Formula	Space group	Case	Functional	Result	observed
NbOsSb	F-43m	-	r2SCAN	incompressibility 196 GPa	-
orthorhombic Cs<sub>3</sub>KHf<sub>2</sub>O<sub>6</sub>	Pmc2<sub>1</sub>	-	r2SCAN	G 20 GPa; Young's modulus E 53 GPa	-
Li2SrCa2Ge2Te4Se2	R-3m	-	HSE06	theoretical lowest direct bandgap 2.31 eV; theoretical E<sub>g</sub>^SOC 1.98 eV	-
Li₃UF₆	C2/m, No. 12	-	r2SCAN+U	formation energy per atom -3.48 eV atom⁻¹	-
orthorhombic Ga<sub>3</sub>B<sub>17</sub>N<sub>18</sub>	Amm2	-	r2SCAN with independent particles and HSE06's gap, at long wavelengths	long-wavelength birefringence in the independent-particle approximation 0.277; n(0) (IPA) 1.67	-
orthorhombic HoAu	Cmcm	(111) surface plane	r2SCAN	E<sub>surf</sub> 1.08 J/m2	-
PS2	P-3m1	-	r2SCAN+rVV10	magnetic moment 0.00 μB/atom	-
orthorhombic BaTlP	Pnma	temperature: 300	Boltzmann equation in r2SCAN	average lattice thermal conductivity at 300 K from the Boltzmann transport equation with r2SCAN 1.73 W/m-K; smallest principal value of the lattice thermal conductivity tensor at 300 K from the Boltzmann transport equation with r²SCAN 1.41 W/m-K; r2SCAN Boltzmann-transport lattice thermal conductivity anisotropy (highest/lowest direction) at 300 K 1.54; mean relative phonon linewidth at 300 K (BTE, r2SCAN) 2.97 %; r2SCAN BTE coherent share of κ<sub>lat</sub> at 300 K 7.10 %	-
Ca2Ti3O8	R-3m	(20-25) surface	r2SCAN	VBM depth below vacuum 5.26 eV	-
CuAlO2	Pna21	-	r2SCAN	mass per unit volume 4.63 g/cc; E<sub>compound</sub> − E<sub>competing</sub> phases 201 meV/atom; E<sub>coh</sub> per atom 5.38 eV atom⁻¹	CuAlO2 (rhombohedral, R-3m): density = 5.104 g/cm³ (X-ray)
NbGaSi	Fdd2	-	r2SCAN	G 108 GPa; Young's modulus E 264 GPa	-
orthorhombic antimony phosphide (SbP)	Pnma	-	r2SCAN+rVV10	G 23 GPa; Young's modulus E 56 GPa	-